DFT-r2SCAN gives Ni5Ru2 (C2/c) (remark: the magnetic order is undecided) a largest local moment of 0.66 μ_B, a magnetization of 0.58 T, an abs(P(EF)) of 24 % and a FM stabilisation energy against the most favourable competing order of 1 meV per magnetic atom.
DFT-r2SCAN predicts that monoclinic Ba7Ir6O19 (C2/m) has a largest local moment of 0.28 μ_B, a magnetization of 0.00 T and a FM stabilisation energy against the most favourable competing order of -7 meV per magnetic atom.
r2SCANh predicts that monoclinic Ti2VO4 (C2/c) has a largest local moment of 2.10 μ_B and a magnetization of 0.00 T.
r2SCAN+U gives triclinic Li3Ni5O10 (P-1) a largest local moment of 0.98 μ_B, a magnetization of 0.00 T and a FM stabilisation energy against the most favourable competing order of -3 meV per magnetic atom.
r2SCAN+U predicts that cubic RbNiF3 (Pm-3m) has a largest local moment of 1.75 μ_B, a magnetization of 0.00 T and a FM stabilisation energy against the most favourable competing order of -63 meV per magnetic atom. In experiments on RbNiF3 (P63/mmc), the saturation magnetisation is 0.125 T.
r2SCAN+U+rVV10 gives CuMn3Br8 (C2/m) (remark: the magnetic order is undecided) a largest local moment of 4.55 μ_B, a magnetization of 0.15 T and a FM stabilisation energy against the most favourable competing order of -4 meV per magnetic atom.
DFT-r2SCAN predicts that InCrCl6 (C2) has a largest local moment of 2.70 μ_B, a magnetization of 0.00 T and a FM stabilisation energy against the most favourable competing order of -2 meV per magnetic atom.
DFT-r2SCAN predicts that orthorhombic MnV2O5 (Cmcm) has a largest local moment of 3.71 μ_B, a magnetization of 0.00 T and a FM stabilisation energy against the most favourable competing order of -13 meV per magnetic atom.
r2SCAN+U predicts that triclinic Cu5Zn6V6O26 (P-1) (remark: the magnetic order is undecided) has a largest local moment of 0.70 μ_B, a magnetization of 0.02 T and a FM stabilisation energy against the most favourable competing order of -2 meV per magnetic atom.
DFT-r2SCAN predicts that orthorhombic Mn4Fe3Al (Immm) has a largest local moment of 3.41 μ_B, a magnetization of 0.00 T and an abs(P(EF)) of 0.00 %.
DFT-r2SCAN gives monoclinic Sc2Ti2N3 (C2/m) a largest local moment of 0.32 μ_B, a magnetization of 0.16 T, an abs(P(EF)) of 30 % and a FM stabilisation energy against the most favourable competing order of 12 meV per magnetic atom.
DFT-r2SCAN gives tetragonal MnCo5Ga2 (I4/mmm) (remark: the magnetic order is undecided) a largest local moment of 3.26 μ_B, a magnetization of 1.31 T, an abs(P(EF)) of 40 % and a FM stabilisation energy against the most favourable competing order of 4 meV per magnetic atom.
DFT-r2SCAN predicts that PrGa (Cmcm) (remark: 4f moments left out; the magnetic order is undecided) has a largest local moment of 0.09 μ_B, a magnetization of 0.05 T, an abs(P(EF)) of 44 % and a FM stabilisation energy against the most favourable competing order of 4 meV per magnetic atom.
DFT-r2SCAN gives rhombohedral Ir3Au2 (R-3m) (remark: the magnetic order is undecided) a largest local moment of 0.36 μ_B, a magnetization of 0.06 T, an abs(P(EF)) of 15 % and a FM stabilisation energy against the most favourable competing order of 0.0 meV per magnetic atom.
r2SCAN+U gives triclinic Pb2Cu(PO4)2 (P-1) a largest local moment of 0.72 μ_B, a magnetization of 0.00 T and a FM stabilisation energy against the most favourable competing order of -9 meV per magnetic atom.
r2SCAN+U gives rhombohedral Ni3WO6 (R-3) a largest local moment of 1.68 μ_B, a magnetization of 0.00 T and a FM stabilisation energy against the most favourable competing order of -4 meV per magnetic atom.